Ga2Al4As3N3 (P3m1) was studied in r2SCAN, where its density of states within about 0.4 eV of the Fermi level equals 0.070 states/eV per atom.
Within LDA, V11Mo (Immm) (+1.5% axial strain in the [010] direction) is found to have a density of states within about 0.4 eV of the Fermi level of 1.540 states/eV per atom.
Ba7Y3S2 (Cmmm) was studied in r2SCAN, where its density of states within about 0.4 eV of the Fermi level equals 1.544 states/eV per atom.
Within BEEF-vdW, FeCoAl2 (I41/amd) is found to have a density of states within about 0.4 eV of the Fermi level of 0.759 states/eV per atom, a spin polarisation near the Fermi level of -37.29 % and a largest spin moment on one atom of 0.480 μB.
Sr6LiMgIn4 (C2/m) (-0.5% axial strain in the [100] direction) was studied in HSE06, where its density of states within about 0.4 eV of the Fermi level equals 0.606 states/eV per atom.
Ga2B4N5Sb (P3m1) was studied in rVV10, where its density of states within about 0.4 eV of the Fermi level equals 0.192 states/eV per atom.
Within r2SCAN, Sr2AgHgBi2 (P3m1) (biaxial ε∥ = -0.75%, (0001) plane) is found to have a density of states within about 0.4 eV of the Fermi level of 0.216 states/eV per atom, an energy relative to the unstrained cell of 0.985 meV/atom and a mean in-plane stress, positive in tension of -0.684 GPa.
Within WC, Ni12InSi3 (P4/mmm) is found to have a density of states within about 0.4 eV of the Fermi level of 0.834 states/eV per atom.
Within WC, Ag2CuAu9 (C2/m) is found to have a density of states within about 0.4 eV of the Fermi level of 0.273 states/eV per atom.
Within rev-vdW-DF2, Sn4Se5Te3 (P3m1) is found to have a density of states within about 0.4 eV of the Fermi level of 0.532 states/eV per atom.
Within OFR2, ordered FeW0.5Mo0.5S4 (Imm2) is found to have a density of states within about 0.4 eV of the Fermi level of 0.275 states/eV per atom, a spin polarisation near the Fermi level of -17.81 % and a largest spin moment on one atom of 1.449 μB.
Sn3Bi2Se3Te3 (C2/m) (biaxial ε∥ = +3%, (010) plane) was studied in LAK, where its density of states within about 0.4 eV of the Fermi level equals 0.293 states/eV per atom.
CsCl-type CoSi (Pm-3m) (opposite spins on successive (001) layers) was studied in MN15-L, where its density of states within about 0.4 eV of the Fermi level equals 0.514 states/eV per atom and its largest spin moment on one atom equals 0.527 μB.
PbHg3Te4 (Pm) was studied in PBEsol (remark: doubtful: a label or description may not fit the structure that was computed), where its density of states within about 0.4 eV of the Fermi level equals 0.237 states/eV per atom and its energy relative to the Amm2 order equals 0.004 meV/atom.
Within OFR2, Ti3Mo5 (Pbam) is found to have a density of states within about 0.4 eV of the Fermi level of 0.939 states/eV per atom.
Within PBEsol+SOC, NbCo2 (P6_3/mmc) (-1.5% axial strain in the [0001] direction) is found to have a density of states within about 0.4 eV of the Fermi level of 1.443 states/eV per atom, a largest spin moment on one atom of 0.660 μB and a largest orbital moment on one atom, in size of 0.046 μB.